We ran PBE on a (111) film of La3Mg (about 12 Å thick, with Y for the outermost La) (remark: doubtful) and found that its DOS near EF (about ±0.2 eV) is 1.656 states/eV per atom. When a slab cut parallel to the (110) plane of NaBi (approx. thickness: 12 Å, orientation: {100} (parent cubic basis), substitution: Cd for outermost Na) is calculated with PW91 (remark: doubtful), the DOS near EF (about ±0.2 eV) is 0.362 states/eV per atom. When the (110) face of rutile-type WO₂ (thickness t = 14.0 Å) is calculated with r2SCAN, the DOS near EF (about ±0.2 eV) is 0.336 states/eV per atom. When the (010) surface of ZrNb3 (Cmmm) (7.2 Å film) is calculated with PBEsol, the DOS near EF (about ±0.2 eV) is 1.443 states/eV per atom. When the (110) face of rock salt HfN (thickness t = 19.3 Å) is calculated with PBE, the DOS near EF (about ±0.2 eV) is 0.394 states/eV per atom. We ran PBE on the (010) face of CaAg (Cmcm) (thickness t = 5.7 Å) (remark: doubtful) and found that its DOS near EF (about ±0.2 eV) is 0.729 states/eV per atom. We ran PBE on Ta (Im3̄m) and found that its DOS near EF (about ±0.2 eV) is 1.305 states/eV per atom and its mean Fermi velocity ⟨vF⟩ is 6.133 10⁵ m/s. We ran PBE on CdSiAs₂ (R3m) and found that its DOS near EF (about ±0.2 eV) is 0.291 states/eV per atom. When a slab cut parallel to the (0001) plane of Pt₂Rh (approx. thickness: 14 Å, orientation: {111} (parent cubic basis), substitution: Ni for outermost Pt) is calculated with PBE (remark: doubtful), the DOS near EF (about ±0.2 eV) is 1.944 states/eV per atom and the largest local magnetic moment (spin contribution) is 0.872 Bohr magnetons. When stumpflite (PtSb) is calculated with PBE, the DOS near EF (about ±0.2 eV) is 0.477 states/eV per atom and the mean Fermi velocity ⟨vF⟩ is 7.473 10⁵ m/s. When Hf₃CN₂ (Immm) is calculated with revPBE, the DOS near EF (about ±0.2 eV) is 0.258 states/eV per atom. When the (101̄0) face of SiPb (P6₃mc) (thickness t = 15.3 Å) is calculated with PBE, the DOS near EF (about ±0.2 eV) is 0.109 states/eV per atom. When an isolated sheet of HfTaSe₄ (C2/m) (layer count 2) is calculated with LDA, the DOS near EF (about ±0.2 eV) is 0.348 states/eV per atom. We ran optB88-vdW on the (0001) face of Li₃Al₂ (R3̄m) (thickness t = 14.0 Å) and found that its DOS near EF (about ±0.2 eV) is 0.430 states/eV per atom. We ran r2SCAN on the (110) face of WMo₄ (I4/m) (thickness t = 9.9 Å) and found that its DOS near EF (about ±0.2 eV) is 0.680 states/eV per atom. We ran revPBE on LiAg (P6₃/mmc) and found that its DOS near EF (about ±0.2 eV) is 0.316 states/eV per atom and its mean Fermi velocity ⟨vF⟩ is 10.34 10⁵ m/s.